Computed values

* Ba2LaCu4O8 (Cmmm): DFT (r2SCAN) number of 3d electrons per copper atom in filled states 9.2, barycentre of the filled part of the Cu 3d band referenced to the Fermi energy -2.81 eV, number of 2p electrons per oxygen atom in filled states 5.1, barycentre of the filled part of the O 2p band referenced to the Fermi energy -2.97 eV